DFT results

Within r2SCAN meta-GGA, antiperovskite Fe3SnN (Pm-3m) is found to have a B$_0$ of 144 GPa.